Computed values

Compound & Symmetry & Method & Mean electron mass [m_e] \\
\hline
Cs$_{2}$SrMgI$_{6}$ & Fm$\bar{3}$m & r2SCAN+rVV10 & 0.35 \\
FeAu$_{2}$InO$_{6}$ & C2/c & r2SCAN+U & 1.50 \\
Cs$_{3}$Sn$_{2}$I$_{2}$Br$_{5}$ & I4/mmm & r2SCAN+rVV10 & 0.27 \\
NaMnBr$_{3}$ & Ama2 & r2SCAN+U+rVV10 & 0.63 \\
In$_{3}$HfF$_{7}$ & Cm & r2SCAN meta-GGA & 0.92 \\
RbGe$_{3}$NbO$_{9}$ & P$\bar{6}$c2 & r2SCAN meta-GGA & 1.50 \\
double perovskite Ba$_{2}$InNbO$_{6}$ & - & r2SCAN meta-GGA & 2.50 \\
Pd(NH$_{3}$)$_{4}$Cl$_{2}$·4NH$_{3}$ & P2$_{1}$/c & r2SCAN+rVV10 & 8.40 \\
C$_{13}$H$_{9}$ClN$_{2}$O$_{4}$ & P$\bar{1}$ & r2SCAN+rVV10 & 10.00 \\
ZnIn$_{2}$Te$_{4}$ & I$\bar{4}$2m & r2SCAN+rVV10 & 0.20 \\
Sc$_{2}$O$_{2}$IBr & C2/m & r2SCAN+rVV10 & 2.00 \\
Na$_{2}$SnIr$_{2}$S$_{6}$ & C2/m & r2SCAN meta-GGA & 2.50 \\
Ge3Si13 & P1 & r2SCAN meta-GGA & 0.29 \\
Ca(SH)Br & P6$_{3}$mc & r2SCAN+rVV10 & 0.88 \\
Ba$_{2}$CdNpS$_{5}$ & Cmc2$_{1}$ & r2SCAN+rVV10 & 12.00 \\
Cs$_{2}$LiAlSb$_{2}$ & Ibam & r2SCAN+rVV10 & 0.55 \\